Relaxed structures from a DFT study of the aqueous cleavage of the Hf-O bond of HfF3-OHf(OH)3 (a cluster model of HfO2) by OH⁻; 3 further explicit waters, hydrolysis

They can include metastable forms and fragments. Learned potentials proposed many of the starting structures.

The reactants' complex (3 F, 10 H, 2 Hf and 8 O atoms, charge -1, singlet), relaxed in B3LYP-D4 in a continuum of water:
23
pbc="F F F"
O 0.374 2.405 2.064
Hf -0.855 1.102 1.13
O -1.948 -0.526 -0.023
O -2.358 2.382 0.704
O 0.758 -0.351 0.9
Hf 1.651 -1.623 -0.637
F 1.815 -3.041 0.805
F 3.51 -0.966 -0.151
F 2.399 -2.881 -2.019
O -1.63 0.298 2.815
O -0.316 -2.148 -1.128
O -0.105 1.666 -0.933
O 1.509 -0.003 -1.978
H 1.256 2.191 2.396
H -1.347 -1.202 -0.512
H -2.512 2.875 -0.112
H -2.259 -0.437 2.818
H -2.619 -0.229 -0.655
H 1.154 -0.514 1.772
H -0.768 1.935 -1.585
H -0.568 -2.42 -2.022
H 0.545 1.02 -1.405
H 2.313 0.466 -2.243

The products' complex (3 F, 10 H, 2 Hf and 8 O atoms, charge -1, singlet), relaxed in B3LYP-D4 in a continuum of water:
23
pbc="F F F"
O -2.018 -3.487 0.606
Hf -1.565 -1.544 0.921
O -2.961 -1.335 2.362
O -0.241 -1.784 -0.912
O -2.144 0.076 -0.206
Hf 1.831 1.754 -0.65
F 1.588 3.006 -2.211
F 1.919 0.432 0.902
F 1.921 3.326 0.626
O 0.068 -1.24 2.027
O 3.813 1.592 -1.011
O -0.388 2.019 -0.126
O 1.083 0.188 -1.82
H -1.899 -3.925 -0.248
H -3.026 -0.612 3.001
H 0.358 -2.546 -0.905
H 0.775 -0.665 1.665
H 4.451 1.083 -0.493
H -2.998 0.478 0.01
H -1.063 1.267 -0.168
H -0.612 2.558 0.648
H 0.811 0.346 -2.735
H 0.298 -0.986 -1.283
